PBE run on MnHo2Si3 [P6/mmm] finished: volume per atom = 19 Å³/atom
PBEsol run on TaSbO5 [P2/m], -1.2% biaxial strain parallel to (001) finished: longest center-to-vertex distance in the Sb coordination polyhedron = 2.037 Å, relative change in the (001) interplanar spacing = 0.692 %
SCAN run on InCuO [C2/c], at 2.5 GPa (remark: doubtful: the average over energy may be far from the value at the Fermi level itself, and can even change the other way) finished: density of states N(E) averaged over approximately EF ± 0.4 eV = 0.181 states/eV per atom
PBEsol run on ScAsGa4Al2N8 [I-4m2] (remark: doubtful: it includes the strain energy of another functional's geometry) finished: ΔHf = -0.8 eV/atom
r2SCAN run on Mn3RuS8 [R-3] finished: magnetization M = 0.3 μB per atom
PET-OMAD-S (machine-learned potential) run on tetragonal ZrOS, ε_[110] = -1%, uniaxial finished: strain energy = 1.040 meV per atom, longitudinal stress in uniaxial tension (+) or compression (−) = -2.561 GPa
r2SCAN run on Nb2Ta3N5 [Amm2] finished: ΔHf = -1.3 eV/atom
r2SCAN run on MoTaSeTe3, two-dimensional crystal, +2% in-plane uniaxial strain perpendicular to the shortest lattice vector (remark: doubtful) finished: vacuum work function = 5.1 eV